Computed values

[DFT-HSE06] vacancy-ordered double perovskite PdCs2Br6: calculated E_gap = 1.50 eV; vs lab value: band gap = 1.6 eV (indirect)
[r2SCAN+U] LaCrMoO6 in C2/c: highest magnetic moment on any atom = 2.29 μ_B, net magnetization = 0.00 T, E(lowest non-FM order) − E(FM) = -47.7 meV per magnetic atom
[r2SCAN+U] rhombohedral Mn3Ag2Cl8 in R-3m, #166: V/N = 23.6 Å^3/atom
[DFT-r2SCAN] monoclinic TaAlO4 in P2/c, #13: net magnetic moment μ = 0.00 μ_B/atom
[DFT-r2SCAN] monoclinic Fe2Co2La4O11 in Pm, #6: volumetric mass density = 6.62 g/cm³, signed distance to the hull of all other phases (positive above) = 77 meV/atom, cohesive energy = 6.08 eV per atom
[r2SCAN+U] BeMnAlO4 in Pnma: highest magnetic moment on any atom = 3.29 μ_B, net magnetization = 0.00 T, E(lowest non-FM order) − E(FM) = -50.6 meV per magnetic atom
[DFT-r2SCAN] tetragonal Mg4LaSi3 in P4/mmm, #123: rigidity modulus = 43 GPa, modulus of elasticity in tension = 106 GPa
[DFT-r2SCAN] hexagonal ZnNaAs in P-6m2, #187: calculated E_gap = 0.62 eV
[r2SCAN+rVV10] orthorhombic SnTh2Se5 in Amm2, #38: net magnetic moment μ = 0.00 μ_B/atom
[r2SCAN+U] tetragonal CrK3O4 in I-42m, #121: V/N = 18.2 Å^3/atom
[r2SCAN+rVV10] monoclinic B2H6 in P2_1/c, #14: volumetric mass density = 0.66 g/cm³, cohesive energy = 3.37 eV per atom; vs lab value: B2H6 (phase not stated): density = 0.577 g/cm³ (90 K, solid diborane)
[HSEsol] orthorhombic AlZnSbTe in Pmm2, #25: formation energy = -0.37 eV per atom
[DFT-HSE06] triclinic PtAgBr5 in P-1, #2: calculated direct band gap = 1.51 eV
[DFT-r2SCAN] ScMnH4 in P4/mmm, no spin: V/N = 6.8 Å^3/atom
[DFT-r2SCAN] Zr3Ni3Bi4 in I-43d: net magnetic moment μ = 0.00 μ_B/atom
[DFT-r2SCAN] hexagonal V2SbI in P-6m2, #187: volumetric mass density = 6.04 g/cm³, signed distance to the hull of all other phases (positive above) = 260 meV/atom, cohesive energy = 3.52 eV per atom
[DFT-r2SCAN] monoclinic V3BrCl5 in Cm, #8: formation energy = -1.58 eV per atom
[DFT-PBE] tetragonal SnRh2Np2 in P4/mbm, #127: formation energy = -0.36 eV per atom
[DFT-r2SCAN] orthorhombic Ta2Cs3Te6 in C222, #21: ratio of the DOS at EF to the average DOS on the emptier side = 0.29, electronic density of states (DOS) averaged over the emptier side = 0.46 per eV per atom
[DFT-HSE06] orthorhombic PbTlBrCl2 in Cmcm, #63: calculated direct band gap = 3.53 eV
[r2SCAN+rVV10] RbScTe2 in P-3m1: formation energy = -1.46 eV per atom
[DFT-r2SCAN] Mg5PbBi2 in R3m: formation energy = -0.21 eV per atom
[DFT-r2SCAN] hexagonal Rh6CaAs4 in P-6m2, #187: net magnetic moment μ = 0.00 μ_B/atom
[DFT-HSE06] Bi2Cs3Br9 perovskite: calculated E_gap = 3.12 eV; vs lab value: band gap = 2.56 eV (undoped)